| crystal | space group | case | method | remark | result |
|---|---|---|---|---|---|
| Al5GaN6 | P31m | substitutional C impurity at the N site (CN) (site 2 of 3), 5.56% C substitution | PBE0@PBE | - | theoretical max. energy gap near EF 3.006 eV; theoretical ε(lowest unoccupied) − ε(highest occupied) 1.946 eV; total magnetization of the cell 1 μB; maximum site-projected spin moment 0.173 μB |
| NiAl2 | Immm | (001) surface, 4.0 Å thick film | r²SCAN | - | vacuum work function 4.2 eV |
| NbMoSe4 | P-6m2 | substitutional S impurity at the Se site (SSe) (next to 3 Nb), 1/16 substitution | GGA-PBE | doubtful: it includes the strain energy of another functional's geometry | energy of substitution -0.6 eV |
| ordered Ba0.5Ca0.5NbO3 | P4mm | - | r²SCAN | - | electronic density of states near the Fermi level (within about 0.4 eV) 0.257 states/eV per atom |
| W2MoSi6 | C222 | (001) surface, 19.8 Å thick film | GGA-PBEsol | - | surface energy per unit area 2.3 J/m2 |
| CdHg2Zn5S8 | Pm | - | Stillinger-Weber (force field) | - | mean atomic volume 22 A^3/atom |
| ordered Mg0.25Zn0.75O | Cm | (010) surface, 8.1 Å thick film | SevenNet-l3i5+D3(BJ) (machine-learned potential) | - | surface energy per unit area 1.3 J/m2 |
| CaNi2As2 | I4/mmm | substitutional P impurity at the As site (PAs), 1/10 substitution | GGA-PBE | - | lattice constant a 4.091 Å; lattice parameter c 9.917 Å; mean dopant–neighbour distance over the 5 closest atoms 2.279 Å; relative change in volume per atom -1.348 % |
| Hf2CSi | Pmn21 | substitutional Sb impurity at the Si site (SbSi), 1/8 substitution | GGA-PBEsol | - | electronic density of states near the Fermi level (within about 0.4 eV) 0.467 states/eV per atom |
| rubidium hexafluorostannate (Rb2SnF6) | P-3m1 | (10-10) surface, 16.1 Å thick film | DFT-LDA | - | conduction band minimum below the vacuum level 2.6 eV |
| ordered Hf0.75Zr0.25N | Pm-3m | - | DFT-LDA | doubtful: it includes the strain energy of another functional's geometry | excess enthalpy over a mechanical mixture of Fm-3m ZrN and Fm-3m HfN -0.568 meV per atom |
| ordered PbS0.5Se0.5 | P4/mmm | (110) surface, 12.2 Å thick film | revPBE | doubtful: it includes the strain energy of another functional's geometry | surface energy per unit area 0.1 J/m2 |